With a collision-limit estimate on ωB97M-V//PBE0-D3(BJ), we obtain for the gas-phase reaction ZnCl(OtBu) → Zn(OtBu) + Cl (remark: not checked against measurements) a log10 of an upper bound on the high-pressure rate constant in s⁻¹ (200 °C) of -31.8, a log10 of an upper bound on the high-pressure rate constant in s⁻¹ (300 °C) of -23.3 and a log10 of an upper bound on the high-pressure rate constant in s⁻¹ (400 °C) of -17.3.

With a collision-limit estimate on PBE0-D3(BJ), we obtain for the gas-phase reaction PMe2(iBu) → PMe2 + iBu (remark: not checked against measurements) a log10 of an upper bound on the high-pressure rate constant in s⁻¹ (200 °C) of -11.8, a log10 of an upper bound on the high-pressure rate constant in s⁻¹ (300 °C) of -6.2 and a log10 of an upper bound on the high-pressure rate constant in s⁻¹ (400 °C) of -2.3.

With a collision-limit estimate on r²SCAN-D4//PBE0-D3(BJ), we obtain for the gas-phase reaction Se(NiPr2)2 → Se(NiPr2) + NiPr2 (remark: not checked against measurements) a log10 of an upper bound on the high-pressure rate constant in s⁻¹ (200 °C) of 6.7, a log10 of an upper bound on the high-pressure rate constant in s⁻¹ (300 °C) of 9.1 and a log10 of an upper bound on the high-pressure rate constant in s⁻¹ (400 °C) of 10.9.

With a collision-limit estimate on CCSD(T)//PBE0-D3(BJ), we obtain for the gas-phase reaction W(NH2)5 → W(NH2)4 + NH2 (remark: not checked against measurements; a ground state's spin is unsure) a log10 of an upper bound on the high-pressure rate constant in s⁻¹ (200 °C) of -19.3, a log10 of an upper bound on the high-pressure rate constant in s⁻¹ (300 °C) of -13.0 and a log10 of an upper bound on the high-pressure rate constant in s⁻¹ (400 °C) of -8.5.

Calculations on the gas-phase reaction YCl3(OH2) → YCl3 + H2O with a collision-limit estimate on PBE0-D3(BJ) (remark: not checked against measurements) yield a log10 of an upper bound on the high-pressure rate constant in s⁻¹ (200 °C) of 4.0, a log10 of an upper bound on the high-pressure rate constant in s⁻¹ (300 °C) of 6.1 and a log10 of an upper bound on the high-pressure rate constant in s⁻¹ (400 °C) of 7.6.

Calculations on the gas-phase reaction SiMe3(OMe) → SiMe2(OMe) + Me with a collision-limit estimate on CCSD(T)//PBE0-D3(BJ) (remark: not checked against measurements) yield a log10 of an upper bound on the high-pressure rate constant in s⁻¹ (200 °C) of -23.9, a log10 of an upper bound on the high-pressure rate constant in s⁻¹ (300 °C) of -16.5 and a log10 of an upper bound on the high-pressure rate constant in s⁻¹ (400 °C) of -11.3.

With a collision-limit estimate on ωB97M(2)//PBE0-D3(BJ), we obtain for the gas-phase reaction Ti(OH)(OMe)3 → Ti(OMe)3 + OH (remark: not checked against measurements) a log10 of an upper bound on the high-pressure rate constant in s⁻¹ (200 °C) of -29.2, a log10 of an upper bound on the high-pressure rate constant in s⁻¹ (300 °C) of -20.7 and a log10 of an upper bound on the high-pressure rate constant in s⁻¹ (400 °C) of -14.8.

With a collision-limit estimate on r²SCAN-D4//PBE0-D3(BJ), we obtain for the gas-phase reaction Zr(MeCp)(NEtMe)3 → Zr(MeCp)(NEtMe)2 + NEtMe (remark: not checked against measurements) a log10 of an upper bound on the high-pressure rate constant in s⁻¹ (200 °C) of -14.5, a log10 of an upper bound on the high-pressure rate constant in s⁻¹ (300 °C) of -8.4 and a log10 of an upper bound on the high-pressure rate constant in s⁻¹ (400 °C) of -4.1.

Calculations on the gas-phase reaction PH3 → PH2 + H with a collision-limit estimate on CCSD(T)//PBE0-D3(BJ) (remark: not checked against measurements) yield a log10 of an upper bound on the high-pressure rate constant in s⁻¹ (200 °C) of -21.0, a log10 of an upper bound on the high-pressure rate constant in s⁻¹ (300 °C) of -14.4 and a log10 of an upper bound on the high-pressure rate constant in s⁻¹ (400 °C) of -9.7.

Calculations on the gas-phase reaction [GeBr2]2 → 2 GeBr2 with a collision-limit estimate on PBE0-D3(BJ) (remark: not checked against measurements) yield a log10 of an upper bound on the high-pressure rate constant in s⁻¹ (200 °C) of 8.9, a log10 of an upper bound on the high-pressure rate constant in s⁻¹ (300 °C) of 10.6 and a log10 of an upper bound on the high-pressure rate constant in s⁻¹ (400 °C) of 11.8.

Calculations on the gas-phase reaction AuMe(SMe2) → AuMe + Me2S with a collision-limit estimate on ωB97M(2)//PBE0-D3(BJ) (remark: not checked against measurements) yield a log10 of an upper bound on the high-pressure rate constant in s⁻¹ (200 °C) of 1.8, a log10 of an upper bound on the high-pressure rate constant in s⁻¹ (300 °C) of 4.4 and a log10 of an upper bound on the high-pressure rate constant in s⁻¹ (400 °C) of 6.3.

With a collision-limit estimate on ωB97M-V//PBE0-D3(BJ), we obtain for the gas-phase reaction W(CO)3 → W(CO)2 + CO (remark: not checked against measurements) a log10 of an upper bound on the high-pressure rate constant in s⁻¹ (200 °C) of -8.2, a log10 of an upper bound on the high-pressure rate constant in s⁻¹ (300 °C) of -3.5 and a log10 of an upper bound on the high-pressure rate constant in s⁻¹ (400 °C) of -0.2.